Calculated properties

Calculations on N on Ge's site next to a vacancy of Ge in diamond-cubic Ge (Fd-3m) (at the measured lattice, charge 0, spin 1/2, about Cs symmetry, nucleus: Ge with 4 Ge at 2.44 to 2.48 Å, 5.86 Å from the atom with the most spin, mean of 2 alike) with HSE06 (remark: probably depends on the cell's size; sensitive to the k-mesh; rough, as it's sensitive to the k-mesh; the isotropic part lacks core polarization) yield a ⁷³Ge isotropic HF parameter a of -10.8 MHz and an anisotropic ⁷³Ge hyperfine coupling constant b (A∥ = a + 2b) of -2.28 MHz.